{"formula": "Ge(100)-(2×1) with every dimer capped by one OH and one H, the OH groups aligned on one side of the row", "case": "Cl atom (in ClMoO2; bonded to Mo) of the adsorbed product of the step O-H* + MoO2Cl2 → O-MoO2Cl* + HCl, adsorbed at a surface density of 0.78 × 10¹⁴ per cm²", "xc": "r2SCAN ΔSCF on r2SCAN+rVV10 geometries", "remark": "not checked against measurements; the product may have lower forms", "initial-state Cl 2p3/2 chemical shift referenced to Mo-bonded Cl in the free MoO2Cl2 molecule [eV]": -1.28}